Calculated properties

Crystal  Symmetry  Functional  Result
ZnNa2Ge2S6  Cc, no. 9  r2SCAN meta-GGA  C11 35.4 GPa; C12 21.4 GPa; C13 12.7 GPa; C22 52.8 GPa; C23 14.9 GPa; C33 58.8 GPa
AgCu2NbSe4  P-42m  r²SCAN+rVV10 and r²SCAN  C11 78.6 GPa; C12 17.3 GPa; C13 14.4 GPa; C33 67.9 GPa; C44 11.4 GPa; C66 20.6 GPa
low-cristobalite GaPO4  -  r2SCAN meta-GGA  C44 42.6 GPa; C55 44.9 GPa; C66 22.9 GPa
Fe3MnTe4  Cm, no. 8  r²SCAN+U and HSE06  C11 40.7 GPa; C12 9.4 GPa; C13 14.9 GPa; C22 42.4 GPa; C23 15.0 GPa; C33 43.0 GPa
Cd4MgSe5  R3m, no. 160  r²SCAN+rVV10 and r²SCAN  C11 78.2 GPa; C12 43.2 GPa; C13 38.5 GPa; C33 82.9 GPa; C44 12.8 GPa; C14 -6.6 GPa
Mg3Si2O9H4  P31m, no. 157  r²SCAN+rVV10 and r²SCAN  C11 240 GPa; C12 86.8 GPa; C13 17.8 GPa; C33 91.7 GPa; C44 10.5 GPa; C15 -2.0 GPa
Cr2CaSrO8  I-4m2, no. 119  r2SCAN meta-GGA  C11 136 GPa; C12 19.2 GPa; C13 42.6 GPa; C33 185 GPa; C44 29.5 GPa; C66 3.8 GPa
Mg3TeSe2  Cc, no. 9  r²SCAN+rVV10 and r²SCAN  C46 -6.8 GPa